Calculated properties

formula, symmetry, case, method, remark, volume per atom [A^3/atom]
Al5PAs3Sb, Imm2, -, PET-MAD-S 1.6+D3(BJ) (machine-learned potential), -, 23.3
Ni5SiAs, P4/mmm, -, LAK, -, 12.1
tetragonal BeHg₂Zn₂Se₅, "I4̄m2, No. 119", +1.2% axial strain in the [100] direction, HSE, -, 24.2
tetragonal Rb₂ZrClI₄Br, "I4mm, No. 107", -, mBEEF, -, 42.2
Mn2OsSi, Pmmm, -, GGA-PBEsol, doubtful, 11.9
trigonal TaNbSi₂C₄, "P3m1, No. 156", "biaxial ε∥ = -1.5%, (101̄0) plane", PET-OMat-S (machine-learned potential), -, 12.2
WPtRh, P4/nmm, -, GGA-PBEsol, -, 14.8
rhombohedral Be₄Mg₃Se₂Te₅, "R3m, No. 160", -, PET-MAD-S 1.6+D3(BJ) (machine-learned potential), -, 24.8